crystal	functional	remark	segregation energy, E_seg, with respect to the most stable bulk site in Ir (negative for attraction) [eV]
Mn diffusion along the Σ5 (210)[001] symmetric tilt grain boundary in fcc Ir	RPBE	the same calculation in r2SCAN missed its lab check	-0.06